DFT results

compound, symmetry, system, theory, calculated band gap [eV], measured
ZnCdS₂, P-4m2, +1% equibiaxial strain in (110), HSE06@PBE, 2.27, -
Al₂GaIn₂P₅, Cm, -, mBJ, 2.37, -
Al₄Pt₂W₃, C222, in the W₃Cu₂Al₄ lattice, PBE, 0.00, -
HfZnLi₂H₈, P-1, at 5 GPa, PBE0, 3.65, -
WSnS4, P-3m1, -, r²SCAN, 0.00, -
GaInO₃, P6₃/mmc, -, WC, 1.37, "GaInO3 (β-Ga2O3 type, C2/m): band gap 3.3 eV (approximate)"
W₂Ta₂Se₇Te, P1, -, PBE, 0.00, -
Ga₂HgTe₄, I-4, -, HSE06@PBE, 1.27, -
TiMoC2, R-3m, -, RPBE, 0.00, -
Mn3Ni3SbP2, P-6, -1.2% biaxial strain in the (0001) plane, PBE, 0.00, -
monoclinic NaOH, P2₁/m, -, PBE0@PBE, 5.57, -
SnSi₂O₆, C2, -, PBE0@PBE, 5.83, -